Simulation summary

r2SCAN meta-GGA predicts that LiAg$_{2}$VS$_{3}$Se [Cm] has an atomic volume of 27 Å³/atom.